Compound; System; Theory; Remark; C 1s binding energy (referenced to the vacuum level of the adsorbate-free surface, calibrated to one measured line) [eV]
amorphous SiO₂ surface at a coverage of 4.1 OH per nm²; "C atom (in C2H6NSi; bonded to 2 H, N and Si) of the adsorbed product of the step O-SiH(NMe2)2* → O-SiH(NMeCH2)* + HNMe2 (earlier: SiH(NMe2)3 binds at O-H and loses NMe2 as HNMe2), coverage 0.69 per nm²"; r²SCAN ΔSCF on r²SCAN+rVV10 geometries; "its lab check passed, but had no case like this; one small patch, and a learned potential made the glass; the surface is metastable, as it has a lower form; the product may have lower forms"; 290.83